rhombohedral CsGeBr3 (R3m) / PBE0 / calculated band gap: 2.87 eV